Computed values

Calculations on Ni incorporated on the Ga sublattice in β-Ga2O3 (charge -1, spin 1, on the Ga site with 6 O at a mean 2.00 Å, about Cs symmetry, nucleus: O with 2 Ga at 1.80 Å and 1 Ni at 2.01 Å, 2.01 Å from the atom with the most spin) with HSE06 yield an atomic p spin population ρp (PAW sphere) of 0.022 electrons.
With rev-vdW-DF2, we obtain for surface-bound NH on the mixed N/Ti-terminated (100) plane of TiN (1.07 nm² surface supercell) an eΦ at an adsorbate coverage of 0.9 per nm² of 3.57 eV, an average net Bader charge on each adsorbate at 0.9 nm^-2 of -0.84 e, an eΦ at an adsorbate coverage of 3.7 per nm² of 4.47 eV and an average net Bader charge on each adsorbate at 3.7 nm^-2 of -0.78 e.
Calculations on In4Rh2Sc5 in Pbam (r²SCAN geometry, c < a < b setting) with HSE06 yield a Sharvin conductance per unit area through the (111) plane of 0.419 ×10¹⁵ S/m².
With B3LYP-D4/C-PCM, we obtain for Sn-O bond breaking by F⁻(aq) in SnO2 modeled as a Sn(OH)3-OSn(OH)3 cluster (3 additional explicit H₂O, etchant at 1 mol L⁻¹, path starting with binding of the new group at the metal center) (remark: this method missed its lab check; another path, with a much lower barrier, may be taken instead; the metal has fewer neighbors than in many solids, so may react far more easily than its film; the metal may hold too few waters; ωB97M-V's barriers on metals are below measured ones; forms with a further bridge, which can be much lower, were left out) a ΔG(lower → upper point) at T = 25 °C using the barrier-determining pair from ωB97M-V of 41.5 kJ/mol.